Calculated properties

We ran B3LYP-D4/C-PCM on the first intermediate of hydrolysis of the Si-O bond of the SiO₂ cluster model SiF₃-OSi(OH)₃ in water (4 further explicit waters, in pure water, associative path; at this point: adduct) and found that its Si-O distance (bond to the leaving group) is 1.629 Å. We ran B3LYP-D4/C-PCM on the fifth transition state in the aqueous cleavage of the Si-O bond of SiF3-OZr(OH)3 (a cluster model of a silicate of Zr) by HF (3 further explicit waters, etchant at 1 mol/L, associative path; at this point: Si-O breaks) and found that its Si-O distance (bond to the leaving group) is 2.739 Å and its magnitude of the imaginary frequency is 84 cm-1. When the fourth intermediate in the aqueous cleavage of the Si-O bond of SiF3-OSi(OH)3 (a cluster model of SiO2) by F⁻ (6 further explicit waters, etchant at 1 mol/L, associative path; at this point: adduct) is calculated with B3LYP-D4/C-PCM, the Si-O distance (bond to the leaving group) is 1.967 Å. When the first transition state in the aqueous cleavage of the Si-O bond of Si(OSiH3)F2-OSiH3 (a cluster model of SiO2) by acid hydrolysis with H3O⁺ (1 further explicit water, etchant at 1 mol/L, associative path; at this point: Si-O forms) is calculated with B3LYP-D4/C-PCM, the Si-O distance (bond to the leaving group) is 1.605 Å, the magnitude of the imaginary frequency is 117 cm-1, the Si-O distance (forming bond) is 2.262 Å and the angle between the forming bond and the bond to the leaving group is 81 degrees. When the second transition state in the aqueous cleavage of the Si-O bond of Si((CH2)3NH2)(OH)2-OSiH3 (a cluster model of a low-k film or a silane's monolayer) by acid hydrolysis with H3O⁺ (3 further explicit waters, etchant at 1 mol/L, associative path; at this point: H transfer) is calculated with B3LYP-D4/C-PCM, the Si-O distance (bond to the leaving group) is 1.782 Å and the magnitude of the imaginary frequency is 478 cm-1. When the third TS in the aqueous-phase acid hydrolysis of the Si-O bond of SiF₃-OSi(OH)₃ (a cluster model of SiO₂) with H₃O⁺ (2 further explicit waters, etchant at 1 mol/L, associative path; at this point: H transfer) is calculated with B3LYP-D4/C-PCM, the Si-O distance (bond to the leaving group) is 1.807 Å and the magnitude of the imaginary frequency is 434 cm-1. We ran B3LYP-D4/C-PCM on the second transition state (TS2) in the mechanism by which HF cleaves the Si–O bond of Si(OH)F₂-OSiH₃ (a cluster representing SiO₂) in water (6 further explicit waters, etchant at 1 mol/L, associative path; at this point: H transfer) and found that its Si-O distance (bond to the leaving group) is 1.845 Å and its magnitude of the imaginary frequency is 218 cm-1. We ran B3LYP-D4/C-PCM on the fourth transition state in the aqueous cleavage of the Si-O bond of Si(OH)₃-OSi(OH)₃ (a cluster model of SiO₂) by water (6 further explicit waters, in pure water, associative path; at this point: Si-O breaks) and found that its Si-O distance (bond to the leaving group) is 2.297 Å and its magnitude of the imaginary frequency is 125 cm-1.